Calculated properties

## MgZrN2 (I41/amd)
diffusion Monte Carlo on cohesion (with LDA's fixed nodes) results
diffusion Monte Carlo cohesive energy: 5.94 eV per atom

## Al2AsP (I-42d)
diffusion Monte Carlo on cohesion (with LDA's fixed nodes) results
diffusion Monte Carlo cohesive energy: 4.05 eV per atom

## cubic boron arsenide (F-43m)
diffusion Monte Carlo on cohesion (with LDA's fixed nodes) results
diffusion Monte Carlo cohesive energy: 4.64 eV per atom

## MgAl2SiC3 (Pnma)
diffusion Monte Carlo on cohesion (with LDA's fixed nodes) results
diffusion Monte Carlo cohesive energy: 5.31 eV per atom

## BaMgAsF (P4/nmm)
diffusion Monte Carlo on cohesion (with LDA's fixed nodes) results
diffusion Monte Carlo cohesive energy: 4.13 eV per atom

## strontium iodide (SrI2) (P-3m1)
diffusion Monte Carlo on cohesion (with LDA's fixed nodes) results
diffusion Monte Carlo cohesive energy: 3.46 eV per atom
observed: SrI2 (Pbca): cohesive energy 3.23 eV per atom (heats of formation)

## Be3B2C (Pnma)
diffusion Monte Carlo on cohesion (with LDA's fixed nodes) results
diffusion Monte Carlo cohesive energy: 4.97 eV per atom